First-principles data

compound & space group & system & theory & result \\
\hline
InMn$_{2}$SbO$_{6}$ & R3 & - & r2SCAN+U & compression modulus 170 GPa \\
BaPdPt2 & Cm & - & r2SCAN & E$_{f}$ -0.69 eV atom⁻¹ \\
ordered In$_{0.25}$Al$_{0.75}$Sb & Pmn2$_{1}$ & start: r²SCAN & GW (G₀W₀@r2SCAN) & calculated bandgap energy 1.62 eV \\
AcTe & Fm-3m & - & r2SCAN+rVV10 & E$_{f}$ -1.77 eV atom⁻¹ \\